Computed values

tantalum-doped GeO2 in the rutile (P42/mnm) structure (Ta on 2.08% of Ge sites, 7.5×10²⁰ Ta atoms per cm³), neutral dopants in a periodic supercell, undoped r2SCAN lattice parameters, without SOC by LAK on r2SCAN geometries (remark: not checked against measurements; dopant states pin the Fermi level, so the carrier count is an estimate) => mean energy of the second-lowest majority-spin Ta d level in the conduction band (above the valence band edge) 4.86 eV, bottom of the second-lowest majority-spin Ta d level in the conduction band (above the valence band edge) 4.81 eV, top of the second-lowest majority-spin Ta d level in the conduction band (above the valence band edge) 4.91 eV, filling of the second-lowest majority-spin Ta d level in the conduction band 0.0 %, share on Ta of the second-lowest majority-spin Ta d level in the conduction band 61 %